Simulation summary

When CAl$_4$Cl$_6$O (space group R3m, no. 160) is calculated with rVV10 (remark: doubtful), the hole mass (harmonic mean over directions) is 1.581 m_e.
We ran TM on YAgPb$_2$S$_4$ (space group P2/m, no. 10) (remark: doubtful) and found that its hole mass (harmonic mean over directions) is 0.420 m_e.
When MgCdZn2Se4 (space group I-42m) is calculated with DFT-PBEsol, the hole mass (harmonic mean over directions) is 0.281 m_e, the shear modulus (Hill average) is 20.35 GPa, the Young's modulus (Hill average) is 54.52 GPa, the elastic constant C11 is 71.30 GPa and the elastic constant C12 is 47.91 GPa.
When AuInTe$_2$ (space group P1, no. 1) is calculated with r2SCAN+SOC (remark: doubtful), the hole mass (harmonic mean over directions) is 1.031 m_e.
When CsInH$_4$ (space group F-43m, no. 216) is calculated with DFT-PBEsol, the hole mass (harmonic mean over directions) is 1.004 m_e, the shear modulus (Hill average) is 5.31 GPa, the Young's modulus (Hill average) is 13.13 GPa, the elastic constant C11 is 21.16 GPa and the elastic constant C12 is 1.90 GPa.
When Li2YScSeS3 (space group Pm) is calculated with EV93, the hole mass (harmonic mean over directions) is 0.865 m_e.
We ran TASK on BaSrSbCl (space group R3m, no. 160) and found that its hole mass (harmonic mean over directions) is 0.865 m_e.
We ran DFT-HSE06 on BaB$_2$ZrS$_3$O$_3$ (space group P1, no. 1) (remark: doubtful) and found that its hole mass (harmonic mean over directions) is 2.778 m_e.